Calculated properties

1. rhombohedral As<sub>2</sub>STe<sub>2</sub> [R-3m, No. 166]: DFT-LDA mass density 6.04 g/cm³, formation energy ΔE<sub>cp</sub> relative to the most competing phases -22 meV/atom
2. hexagonal As<sub>2</sub>CaNi<sub>2</sub>Zr [P6<sub>3</sub>/mmc, No. 194]: r2SCAN meta-GGA mass density 6.29 g/cm³, formation energy ΔE<sub>cp</sub> relative to the most competing phases -16 meV/atom, atomization energy per atom 4.77 eV/atom, total DOS at the Fermi energy 0.36 per eV per atom
3. KGaTe2 [I-42d]: r2SCAN+rVV10 mass density 4.30 g/cm³, formation energy ΔE<sub>cp</sub> relative to the most competing phases 51 meV/atom, atomization energy per atom 3.03 eV/atom
4. Ta2W3 [I4/mmm]: r2SCAN meta-GGA mass density 18.25 g/cm³, formation energy ΔE<sub>cp</sub> relative to the most competing phases 38 meV/atom, atomization energy per atom 8.04 eV/atom, total DOS at the Fermi energy 0.48 per eV per atom